{"compound": "monoclinic Ir3PtNi4Si8", "space_group": "Pm, no. 6", "method": "OFR2", "average DOS within approximately ±0.4 eV of the Fermi level [states/eV per atom]": 0.249}